Simulation summary

Calculations on a Sn atom (bonded to 4 N, and to 2 Cu of the surface) of intact adsorbed Sn(NMe2)4 on clean Cu(111) (coverage 0.67 per nm²) with RPBE ΔSCF on r2SCAN+rVV10 geometries (remark: not checked against measurements; partly dissociated, with a bond stretched by over 18%; at best metastable, as a reacted form is lower) yield a core-level Sn 3d5/2 binding-energy shift (relative to Sn bonded to 4 N in gaseous Sn(NMe2)4, after adding the adsorbate-free surface's work function) of -1.66 eV.
Calculations on a Sn atom (in C6H18N3Sn; bonded to 3 N, and to O of the surface) of the adsorbed product of the step O-H* + Sn(NMe2)4 → O-Sn(NMe2)3* + HNMe2 on dimerized Si(100) (2×1) fully covered by OH/H pairs, one per dimer, with the OH groups in line along one side of the row (coverage 0.85 per nm²) with r2SCAN ΔSCF on r2SCAN+rVV10 geometries (remark: not checked against measurements; the surface is metastable, as it has a lower form; the product may have lower forms; less sure, as electrons probably drifted into a level that the hole pulls down) yield a ΔBE of Sn 3d5/2 vs. 4-fold N-coordinated Sn in gas-phase Sn(N(CH3)2)4 of -0.06 eV and a final-state (screening) part of the Sn 3d5/2 shift (relative to Sn bonded to 4 N in gaseous Sn(NMe2)4) of -1.07 eV.
With HSE06 ΔSCF on r2SCAN+rVV10 geometries, we obtain for a Sn atom (in C4H12N2Sn; bonded to 2 N, and to N of the surface) of reacted Sn(NMe2)4 (split into C4H12N2Sn (on Al and N), C2H6N (on Al and N) and C2H6N (on Al)) on bare AlN(10-10) surface (coverage 0.59 per nm²) (remark: not checked against measurements; other products may be lower) a ΔBE of Sn 3d5/2 vs. 4-fold N-coordinated Sn in gas-phase Sn(N(CH3)2)4 of -1.35 eV.
With HSE06 ΔSCF on r2SCAN+rVV10 geometries, we obtain for a Sn atom (bonded to 4 N, and to N of the surface) of intact adsorbed Sn(NMe2)4 on bare GaN(10-10) surface (coverage 1.01 per nm²) (remark: not checked against measurements) a ΔBE of Sn 3d5/2 vs. 4-fold N-coordinated Sn in gas-phase Sn(N(CH3)2)4 of 0.02 eV.